First-principles data

reconstructed clean C54-TiSi2(001) after adsorption of 7.7 N per nm², surface unit cell of 1.57 nm² by r2SCAN+rVV10 (remark: a rebuilt layer, which a real surface needn't reach) => avg. Bader partial charge prior to modification, surface Si binding 1 added N -0.63 e, post-modification mean Bader charge of surface Si bound to 1 added N 0.42 e, mean length of the intact back bonds to Si, Ti before the modification (surface Si bonded to 1 N of the added atoms) 2.593 Å, mean length of the intact back bonds to Si, Ti after the modification (surface Si bonded to 1 N of the added atoms) 2.602 Å
amorphous indium gallium zinc oxide with an atomic ratio of In:Ga:Zn = 3:1:1, O atom (bonded to 2 In and 1 Ga at 1.86 to 2.19 Å), undefected host, quenched structure no. 8 by LAK on r2SCAN geometries (remark: such values missed their lab check; a learned potential made the glass) => ¹⁷O quadrupolar coupling constant C_Q 4.83 MHz
zinc-blende GaAs (F-43m, #216), (Zn_Ga–Va_As) defect complex, spin-polarized, total moment 0 μB at charge state 0 and 1 μB at charge state -1, not the lowest-energy structure but a metastable one at charge state 0 by DD-r2SCAN + one-dimensional multiphonon theory with HSE06 coupling (remark: one charge is never the lowest (negative U); such values missed their lab check badly, and real capture can be far faster) => direct non-radiative multiphonon capture cross-section for electrons at 300 K, defect initially in charge state 0 1.4e-15 cm²
α-phase Al2O3(0001) surface after hydroxylation, with an areal density of bridging OH of 15.3 nm⁻², reaction O-H* + Sb(NMe2)3 → O-Sb(NMe2)2* + HNMe2 (first ligand exchange), surface cell area 1.37 nm² by rev-vdW-DF2//r2SCAN+rVV10 (remark: not checked against measurements; includes a rearrangement after desorption) => desorption energy E_des (gaseous product) -0.36 eV
FeCl2(s) (C2/m), etch reaction FeCl2(s) + 2 pyridine(g) → FeCl2(py)2(g) (py = pyridine) by RPBE//r2SCAN+rVV10 (remark: only r2SCAN+rVV10 has a lab check's verdict) => overall ΔE per removed atom -0.97 eV
zinc-blende InP (F-43m, #216), (Mg_In–P_In) defect complex, charge -1, atom: P with 3 P at 2.21 to 2.26 Å, part of the defect by PBEsol ΔSCF on r2SCAN geometries (remark: such values missed their lab check, which had only other elements; one k-point can split like atoms by about 0.3 eV) => P 2p XPS chemical shift relative to the defect-free host 1.24 eV
Sn at the grain boundary of a Σ5 (001) twist bicrystal of fcc Ir, on Ir sites, solute coverage 1.35 atoms/nm² by PBEsol + Landauer transport (remark: the same calculation in r2SCAN missed its lab check on pure metals' clean boundaries; may not be converged) => added area-specific resistance vs. the undoped boundary 0.126 fΩ m², AR 0.726 fΩ m², mean electron reflection probability 59.7 %, area-normalized Landauer conductance 0.8223 ×10¹⁵ S/m²
4H-SiC (P63mc), interstitial Ru, 4H polytype, charge +1, spin 1/2, about Cs symmetry, nucleus: Si with 4 C at 1.86 to 1.93 Å and 1 Ru at 2.63 Å, 2.63 Å from the atom with the most spin by r2SCAN on HSE06 geometries => spin density integrated over the atom's Voronoi cell 0.008 electrons
uncovered (111) face of CoSi2 with a terminal silicon–cobalt–silicon trilayer, C atom (bonded to 3 H and C; one of 3 alike) of intact adsorbed tBuOH, coverage = 0.91/nm2 by r2SCAN ΔSCF on r2SCAN+rVV10 geometries (remark: not checked against measurements) => initial-state part of the C 1s shift (relative to C bonded to 3 H and C in gaseous tBuOH, after adding the adsorbate-free surface's work function) 1.64 eV
clean Ta(110), ordered monolayer of the alcohol C10H5F17O (R-OH → RO* + ½ H2, R = 1H,1H,2H,2H-perfluorodecyl), 3.72 molecules/nm², 2 per cell by r2SCAN+rVV10 on rev-vdW-DF2 geometries (remark: this kind of calculation missed its lab check; such changes were mostly too negative) => work function change upon coating -0.25 eV
hydroxylated anatase TiO2(001), with 4.7 terminal OH per nm², C atom (in C4H8O; bonded to H, O and C, and to O of the surface) of reacted butanal (turned into C4H9O2 (with OH from the slab, on Ti)), coverage 0.78 per nm² by r2SCAN+rVV10 (remark: the real surface's full reconstruction is left out; other products may be lower) => carbon–hydrogen bond length 1.10 Å, carbon–oxygen bond length 1.42 Å, C-C bond distance 1.51 Å, C–O(surf) bond length 1.41 Å, height above the topmost non-hydrogen atom of the adsorbate-free surface 1.3 Å
amorphous oxide of Ga and Zn in the atomic ratio 1:1, O atom (bonded to 4 Zn at 1.92 to 2.03 Å), undefected host, quenched structure no. 3 by r2SCAN with semicore states (remark: such values missed their lab check; a learned potential made the glass) => ¹⁷O quadrupolar coupling constant C_Q -2.66 MHz
a shorted capacitor of tetragonal (P4mm) PbZr0.5Ti0.5O3 (001) between Rh(001) electrodes, 16 cation planes thick, ending in (Zr,Ti)O2 below and PbO above, ordered alloy, fcc Rh strained to fit the film, single domain by r2SCAN+rVV10 (remark: not checked against measurements; the electrode is strained by up to 6.0%; an interface reacted) => difference in electron barrier height averaged over both contacts (upward minus downward polarisation) 0.41 eV, ΔE (P_up state minus P_down state) -0.82 J/m2, V_TE at which both polarities are equally favorable in energy (first-order estimate) 0.50 V
amorphous indium gallium zinc oxide with an atomic ratio of In:Ga:Zn = 2:1:3, O atom (bonded to 2 In and 1 Ga at 1.90 to 2.10 Å), undefected host, quenched structure no. 6 by LAK on r2SCAN geometries (remark: such values missed their lab check; a learned potential made the glass) => ¹⁷O quadrupolar coupling constant C_Q 4.89 MHz
adsorbate reaction SiCH3* + H* ⟶ CH4* + Si* on the (110) surface of tungsten by r2SCAN+rVV10//rev-vdW-DF2 (remark: not checked against measurements) => reaction energy with each species adsorbed separately 1.07 eV
oxidation in aqueous solution of the Si-Si bond in SiH2-Si on an edge of a ten-silicon-atom cage capped with H, mimicking a (100) face, by H2O2 together with HCl, +3 explicit H2O, [preassociated etchant] = 1 M, one-step oxidation by r2SCAN-D4/SMD//B3LYP-D4 (remark: this method missed its lab check; another saddle is lower in this method) => Gibbs free energy of activation ΔG‡ at 25 °C for the greatest climb from the reactants or any previously reached minimum 102.2 kJ mol⁻¹, log₁₀(k_TST/s⁻¹) per bond (25 °C, [preassociated etchant] = 1 M) -5.1